r²SCAN gives the (10-11) surface plane of Co<sub>3</sub>Ni<sub>2</sub> in R-3m (6.3 Å film) a γ<sub>surf</sub> of 2.65 J m-2.
N12 predicts that the (100) surface plane of Sc<sub>4</sub>RuCo in I422 (6.3 Å film) has a density of states within about 0.2 eV of the Fermi energy of 1.090 states/eV per atom.